First-principles data

We ran DFT (r2SCAN) on Ca2NiRhGe4 (Amm2) and found that its partial DOS of Ca 3d states at E$_F$ per eV and Ca atom is 0.24, its partial DOS of Ni 3d states at E$_F$ per eV and Ni atom is 0.41, its partial DOS of Rh 4d states at E$_F$ per eV and Rh atom is 0.45, its partial DOS of Ge 4s states at E$_F$ per eV and Ge atom is 0.056 and its partial DOS of Ge 4p states at E$_F$ per eV and Ge atom is 0.32.
We ran DFT (r2SCAN) on Mg$_2$WB$_6$ (P6/mmm) and found that its partial DOS of W 5d states at E$_F$ per eV and W atom is 0.71 and its partial DOS of B 2p states at E$_F$ per eV and B atom is 0.098.
We ran DFT (r2SCAN) on ScTa4Ru5 (P4/mmm) and found that its partial DOS of Sc 3d states at E$_F$ per eV and Sc atom is 0.17, its partial DOS of Ta 5d states at E$_F$ per eV and Ta atom is 0.87 and its partial DOS of Ru 4d states at E$_F$ per eV and Ru atom is 0.62.
When La$_2$CeNiPt$_2$Sn$_3$ (Amm2) is calculated with DFT (r2SCAN), the partial DOS of Sn 5s states at E$_F$ per eV and Sn atom is 0.057 and the partial DOS of Sn 5p states at E$_F$ per eV and Sn atom is 0.21.
We ran DFT (r2SCAN) on VCu$_2$Zn$_3$ (P4/mmm) and found that its partial DOS of V 3d states at E$_F$ per eV and V atom is 0.48, its partial DOS of Cu 3d states at E$_F$ per eV and Cu atom is 0.053 and its partial DOS of Zn 3d states at E$_F$ per eV and Zn atom is 0.006.
We ran DFT (r2SCAN) on SrLa2Ir (R-3m) and found that its partial DOS of Sr 4d states at E$_F$ per eV and Sr atom is 0.94, its partial DOS of La 5d states at E$_F$ per eV and La atom is 0.65, its partial DOS of La 4f states at E$_F$ per eV and La atom is 0.054 and its partial DOS of Ir 5d states at E$_F$ per eV and Ir atom is 0.11.
We ran DFT (r2SCAN) on Pd$_3$Au$_2$Sn$_8$ (Cmmm) and found that its partial DOS of Pd 4d states at E$_F$ per eV and Pd atom is 0.21, its partial DOS of Au 5d states at E$_F$ per eV and Au atom is 0.13, its partial DOS of Sn 5s states at E$_F$ per eV and Sn atom is 0.15 and its partial DOS of Sn 5p states at E$_F$ per eV and Sn atom is 0.41.
When TiSe$_2$ (R-3m) is calculated with r²SCAN+rVV10, the partial DOS of Ti 3d states at E$_F$ per eV and Ti atom is 0.37 and the partial DOS of Se 4p states at E$_F$ per eV and Se atom is 0.080.
When CoIr3 (I4/mmm) is calculated with DFT (r2SCAN), the partial DOS of Co 3d states at E$_F$ per eV and Co atom is 0.91 and the partial DOS of Ir 5d states at E$_F$ per eV and Ir atom is 0.59.
When Cu$_6$TiGeSe$_8$ (F-43m) is calculated with DFT (r2SCAN), the partial DOS of Cu 3d states at E$_F$ per eV and Cu atom is 0.87, the partial DOS of Ti 3d states at E$_F$ per eV and Ti atom is 0.66, the partial DOS of Ge 4s states at E$_F$ per eV and Ge atom is 0.010, the partial DOS of Ge 4p states at E$_F$ per eV and Ge atom is 0.032 and the partial DOS of Se 4p states at E$_F$ per eV and Se atom is 0.90.
When Ti$_2$CuGa (P4/mmm) is calculated with DFT (r2SCAN), the partial DOS of Ti 3d states at E$_F$ per eV and Ti atom is 0.95, the partial DOS of Cu 3d states at E$_F$ per eV and Cu atom is 0.15, the partial DOS of Ga 4s states at E$_F$ per eV and Ga atom is 0.018 and the partial DOS of Ga 4p states at E$_F$ per eV and Ga atom is 0.17.
When Na$_2$CeTiS$_4$ (P2/m) is calculated with DFT (r2SCAN), the partial DOS of Ce 5d states at E$_F$ per eV and Ce atom is 0.064, the partial DOS of Ce 4f states at E$_F$ per eV and Ce atom is 2.48, the partial DOS of Ti 3d states at E$_F$ per eV and Ti atom is 0.52 and the partial DOS of S 3p states at E$_F$ per eV and S atom is 0.016.
When TiFe$_6$Al$_6$ (Immm) is calculated with DFT (r2SCAN), the partial DOS of Ti 3d states at E$_F$ per eV and Ti atom is 0.76, the partial DOS of Fe 3d states at E$_F$ per eV and Fe atom is 0.49 and the partial DOS of Al 3p states at E$_F$ per eV and Al atom is 0.12.
When C14 ReBe$_2$ is calculated with DFT (r2SCAN), the partial DOS of Re 5d states at E$_F$ per eV and Re atom is 0.73.
We ran DFT (r2SCAN) on MgNiPd2 (P4/mmm) and found that its partial DOS of Ni 3d states at E$_F$ per eV and Ni atom is 1.00 and its partial DOS of Pd 4d states at E$_F$ per eV and Pd atom is 0.16.
We ran r²SCAN+rVV10 on Tl$_2$AgCrS$_4$ (C2/c) and found that its partial DOS of Tl 6s states at E$_F$ per eV and Tl atom is 0.024, its partial DOS of Tl 6p states at E$_F$ per eV and Tl atom is 0.058, its partial DOS of Ag 4d states at E$_F$ per eV and Ag atom is 0.069, its partial DOS of Cr 3d states at E$_F$ per eV and Cr atom is 0.86 and its partial DOS of S 3p states at E$_F$ per eV and S atom is 0.21.
When Y$_3$AgZn$_8$ (R3m) is calculated with DFT (r2SCAN), the partial DOS of Y 4d states at E$_F$ per eV and Y atom is 0.97, the partial DOS of Ag 4d states at E$_F$ per eV and Ag atom is 0.048 and the partial DOS of Zn 3d states at E$_F$ per eV and Zn atom is 0.011.
When Sc$_4$ZnAl$_3$ (R-3m) is calculated with DFT (r2SCAN), the partial DOS of Sc 3d states at E$_F$ per eV and Sc atom is 0.67, the partial DOS of Zn 3d states at E$_F$ per eV and Zn atom is 0.014 and the partial DOS of Al 3p states at E$_F$ per eV and Al atom is 0.14.
We ran DFT (r2SCAN) on Ca2Co2CP2 (C2/m) and found that its partial DOS of Ca 3d states at E$_F$ per eV and Ca atom is 0.18, its partial DOS of Co 3d states at E$_F$ per eV and Co atom is 0.64, its partial DOS of C 2p states at E$_F$ per eV and C atom is 0.21 and its partial DOS of P 3p states at E$_F$ per eV and P atom is 0.30.
We ran DFT (r2SCAN) on Co2NiRh5 (I4/mmm) and found that its partial DOS of Co 3d states at E$_F$ per eV and Co atom is 0.70, its partial DOS of Ni 3d states at E$_F$ per eV and Ni atom is 0.81 and its partial DOS of Rh 4d states at E$_F$ per eV and Rh atom is 0.82.
We ran DFT (r2SCAN) on Y$_2$Cu$_3$Au (Fmmm) and found that its partial DOS of Y 4d states at E$_F$ per eV and Y atom is 0.82, its partial DOS of Cu 3d states at E$_F$ per eV and Cu atom is 0.073 and its partial DOS of Au 5d states at E$_F$ per eV and Au atom is 0.056.
We ran DFT (r2SCAN) on Ta$_2$NiP (P2$_1$/m) and found that its partial DOS of Ta 5d states at E$_F$ per eV and Ta atom is 0.54, its partial DOS of Ni 3d states at E$_F$ per eV and Ni atom is 0.48 and its partial DOS of P 3p states at E$_F$ per eV and P atom is 0.058.
When ScCu$_2$As$_2$ (P-3m1) is calculated with DFT (r2SCAN), the partial DOS of Sc 3d states at E$_F$ per eV and Sc atom is 0.32, the partial DOS of Cu 3d states at E$_F$ per eV and Cu atom is 0.26, the partial DOS of As 4s states at E$_F$ per eV and As atom is 0.015 and the partial DOS of As 4p states at E$_F$ per eV and As atom is 0.51.
We ran DFT (r2SCAN) on BaMgGa2 (P21/m) and found that its partial DOS of Ba 5d states at E$_F$ per eV and Ba atom is 0.46, its partial DOS of Ga 4s states at E$_F$ per eV and Ga atom is 0.023 and its partial DOS of Ga 4p states at E$_F$ per eV and Ga atom is 0.46.
When Ca$_2$Mg$_5$As$_3$N$_2$ (I4/mmm) is calculated with DFT (r2SCAN), the partial DOS of Ca 3d states at E$_F$ per eV and Ca atom is 0.12, the partial DOS of As 4s states at E$_F$ per eV and As atom is 0.002, the partial DOS of As 4p states at E$_F$ per eV and As atom is 0.87 and the partial DOS of N 2p states at E$_F$ per eV and N atom is 0.47.
We ran DFT (r2SCAN) on FeCo$_6$Pt (C2/m) and found that its partial DOS of Fe 3d states at E$_F$ per eV and Fe atom is 0.60, its partial DOS of Co 3d states at E$_F$ per eV and Co atom is 0.78 and its partial DOS of Pt 5d states at E$_F$ per eV and Pt atom is 0.39.
When YScGa$_4$ (Immm) is calculated with DFT (r2SCAN), the partial DOS of Y 4d states at E$_F$ per eV and Y atom is 0.74, the partial DOS of Sc 3d states at E$_F$ per eV and Sc atom is 0.82, the partial DOS of Ga 4s states at E$_F$ per eV and Ga atom is 0.014 and the partial DOS of Ga 4p states at E$_F$ per eV and Ga atom is 0.17.
When YMgPdPt (F-43m) is calculated with DFT (r2SCAN), the partial DOS of Y 4d states at E$_F$ per eV and Y atom is 0.82, the partial DOS of Pd 4d states at E$_F$ per eV and Pd atom is 0.15 and the partial DOS of Pt 5d states at E$_F$ per eV and Pt atom is 0.24.
When Ba$_6$RhPdAg$_2$ (P2$_1$/c) is calculated with DFT (r2SCAN), the partial DOS of Ba 5d states at E$_F$ per eV and Ba atom is 0.78, the partial DOS of Rh 4d states at E$_F$ per eV and Rh atom is 0.15, the partial DOS of Pd 4d states at E$_F$ per eV and Pd atom is 0.067 and the partial DOS of Ag 4d states at E$_F$ per eV and Ag atom is 0.017.
We ran DFT (r2SCAN) on Rh$_2$ZnAl$_8$ (C2/m) and found that its partial DOS of Rh 4d states at E$_F$ per eV and Rh atom is 0.17, its partial DOS of Zn 3d states at E$_F$ per eV and Zn atom is 0.012 and its partial DOS of Al 3p states at E$_F$ per eV and Al atom is 0.17.
We ran DFT (r2SCAN) on Mg$_5$In$_2$Sn (I4/mmm) and found that its partial DOS of In 5s states at E$_F$ per eV and In atom is 0.11, its partial DOS of In 5p states at E$_F$ per eV and In atom is 0.45, its partial DOS of Sn 5s states at E$_F$ per eV and Sn atom is 0.055 and its partial DOS of Sn 5p states at E$_F$ per eV and Sn atom is 0.31.
We ran DFT (r2SCAN) on Pt$_4$Cu$_3$Al$_2$ (P-3m1) and found that its partial DOS of Pt 5d states at E$_F$ per eV and Pt atom is 0.17, its partial DOS of Cu 3d states at E$_F$ per eV and Cu atom is 0.088 and its partial DOS of Al 3p states at E$_F$ per eV and Al atom is 0.22.